SrNiZr2N4 (strontium nickel zirconium nitride) [Cmcm]
functional: r²SCAN
mean Bader basin volume (Sr): 16.1 Å³
mean Bader basin volume (Ni): 9.6 Å³
mean Bader basin volume (Zr): 11.0 Å³
mean Bader basin volume (N): 14.0 Å³

Y2CoIn [P4/mmm]
functional: r²SCAN
mean Bader basin volume (Y): 17.1 Å³
mean Bader basin volume (Co): 25.4 Å³
mean Bader basin volume (In): 33.2 Å³

ErBi2O4I [P4/mmm]
functional: r²SCAN
mean Bader basin volume (Er): 12.4 Å³
mean Bader basin volume (Bi): 20.3 Å³
mean Bader basin volume (O): 13.3 Å³
mean Bader basin volume (I): 39.8 Å³

Na3Pu2F8 [Cmmm]
functional: r2SCAN+U
mean Bader basin volume (Na): 8.0 Å³
mean Bader basin volume (Pu): 19.7 Å³
mean Bader basin volume (F): 14.8 Å³

Y4FeB14 (yttrium iron boride) [P4/mnc]
functional: r²SCAN
mean Bader basin volume (Y): 13.2 Å³
mean Bader basin volume (Fe): 10.4 Å³
mean Bader basin volume (B): 9.5 Å³

YbCuGe (ytterbium copper germanide) [P6_3/mmc]
functional: r²SCAN
mean Bader basin volume (Yb): 15.9 Å³
mean Bader basin volume (Cu): 17.1 Å³
mean Bader basin volume (Ge): 24.3 Å³

NaLiNbBr6 (sodium lithium niobium bromide) [P-31c]
functional: r2SCAN+rVV10
mean Bader basin volume (Na): 9.6 Å³
mean Bader basin volume (Li): 3.8 Å³
mean Bader basin volume (Nb): 13.3 Å³
mean Bader basin volume (Br): 36.8 Å³

VRuIrAl [F-43m]
functional: r²SCAN
mean Bader basin volume (V): 8.8 Å³
mean Bader basin volume (Ru): 18.2 Å³
mean Bader basin volume (Ir): 22.3 Å³
mean Bader basin volume (Al): 4.7 Å³

Mg-Ti-Zn-In compound MgTiZnIn [Pmmm]
functional: r²SCAN
mean Bader basin volume (Mg): 6.2 Å³
mean Bader basin volume (Ti): 14.7 Å³
mean Bader basin volume (Zn): 22.8 Å³
mean Bader basin volume (In): 28.5 Å³

Ba-Pd-Ag-In compound BaPdAg2In [Imm2]
functional: r²SCAN
mean Bader basin volume (Ba): 27.1 Å³
mean Bader basin volume (Pd): 24.7 Å³
mean Bader basin volume (Ag): 23.9 Å³
mean Bader basin volume (In): 23.6 Å³

Cu-Zn-Al compound Cu5Zn2Al2 [C2/m]
functional: r²SCAN
mean Bader basin volume (Cu): 14.0 Å³
mean Bader basin volume (Zn): 13.2 Å³
mean Bader basin volume (Al): 8.0 Å³

Y-Rh-Cu compound YRh3Cu2 [P6/mmm]
functional: r²SCAN
mean Bader basin volume (Y): 15.1 Å³
mean Bader basin volume (Rh): 18.2 Å³
mean Bader basin volume (Cu): 12.6 Å³

Y3Al4Si6 (yttrium aluminum silicide) [P-3m1]
functional: r²SCAN
mean Bader basin volume (Y): 16.0 Å³
mean Bader basin volume (Al): 8.0 Å³
mean Bader basin volume (Si): 29.5 Å³

Y2CSb [R-3m]
functional: r²SCAN
mean Bader basin volume (Y): 15.4 Å³
mean Bader basin volume (C): 21.0 Å³
mean Bader basin volume (Sb): 36.6 Å³

Ca5CdO6 (calcium cadmium oxide) [C2/m]
functional: r²SCAN
mean Bader basin volume (Ca): 11.5 Å³
mean Bader basin volume (Cd): 15.3 Å³
mean Bader basin volume (O): 15.1 Å³

Ca-Ag compound Ca2Ag [P-62m]
functional: r²SCAN
mean Bader basin volume (Ca): 18.3 Å³
mean Bader basin volume (Ag): 55.1 Å³

La2Cu2Si3 (lanthanum copper silicide) [Cmcm]
functional: r²SCAN
mean Bader basin volume (La): 21.4 Å³
mean Bader basin volume (Cu): 15.2 Å³
mean Bader basin volume (Si): 21.2 Å³

Rb2LiTlTe2 (rubidium lithium thallium telluride) [Ibam]
functional: r2SCAN+rVV10
mean Bader basin volume (Rb): 31.4 Å³
mean Bader basin volume (Li): 4.4 Å³
mean Bader basin volume (Tl): 31.8 Å³
mean Bader basin volume (Te): 59.1 Å³

Y-Pd-In compound Y3Pd4In7 [C2/m]
functional: r²SCAN
mean Bader basin volume (Y): 17.2 Å³
mean Bader basin volume (Pd): 24.2 Å³
mean Bader basin volume (In): 22.5 Å³

Y-Sc-In compound YSc5In3 [P6_3/mcm]
functional: r²SCAN
mean Bader basin volume (Y): 18.9 Å³
mean Bader basin volume (Sc): 14.9 Å³
mean Bader basin volume (In): 40.8 Å³

Mg2MnTi2S6 (magnesium manganese titanium sulfide) [C2/m]
functional: r²SCAN
mean Bader basin volume (Mg): 5.6 Å³
mean Bader basin volume (Mn): 11.0 Å³
mean Bader basin volume (Ti): 9.7 Å³
mean Bader basin volume (S): 26.3 Å³

Nb-Mn-Ru-Al compound NbMnRuAl [F-43m]
functional: r²SCAN
mean Bader basin volume (Nb): 14.1 Å³
mean Bader basin volume (Mn): 13.4 Å³
mean Bader basin volume (Ru): 22.9 Å³
mean Bader basin volume (Al): 8.7 Å³

K2NaPuF6 (potassium sodium plutonium fluoride) [P2_1/c]
functional: r2SCAN+U
mean Bader basin volume (K): 19.7 Å³
mean Bader basin volume (Na): 8.2 Å³
mean Bader basin volume (Pu): 18.9 Å³
mean Bader basin volume (F): 17.7 Å³

YPo [Fm-3m]
functional: r2SCAN+rVV10
mean Bader basin volume (Y): 18.4 Å³
mean Bader basin volume (Po): 44.3 Å³